Calculated properties

orthorhombic Pd-Au-Sn-Bi compound PdAuSn$_4$Bi$_4$ [#17] (superlattice period 2 + 2) was studied in DFT (PBE) (remark: doubtful: it includes the strain energy of another functional's geometry), where its ΔE$_f$ equals -0.09 eV/atom.
Within MACE-MPA-0 (machine-learned potential), Co3Ni3N2 [P312] (2 + 2 superlattice) is found to have a ΔE$_f$ of 0.01 eV/atom.